First-principles data

Within RPBE, HfO2 [P21/c] (baddeleyite structure, axes a < b < c, β = 100°, in shear on (101) along [010], other stresses relaxed) is found to have a shear component of the Cauchy stress at an imposed shear strain of 1.4% of 1.14 GPa, a shear component of the Cauchy stress at an imposed shear strain of 3.5% of 2.82 GPa, a shear component of the Cauchy stress at an imposed shear strain of 7% of 5.37 GPa, a shear component of the Cauchy stress at an imposed shear strain of 10.5% of 7.32 GPa, a shear component of the Cauchy stress at an imposed shear strain of 12.2% of 7.97 GPa and a shear component of the Cauchy stress at an imposed shear strain of 13.3% of 8.03 GPa.